{"compound": "Zn4As2IBr", "space_group": "I-4", "method": "HSEsol", "remark": "doubtful: it includes the strain energy of another functional's geometry", "alloy formation enthalpy from the I-42d parent compounds Zn2AsBr and Zn2AsI [meV/atom]": 5.156}